DFT results

Formula, Symmetry, Method, Remark, Alloy formation enthalpy from the Cmcm parent compounds CaRhZn₂ and CaIrZn₂ [meV per atom]
Ca₂IrRhZn₄, Amm2, DFT-PBEsol, doubtful: the cell and its end members may not have kept one structure, -0.876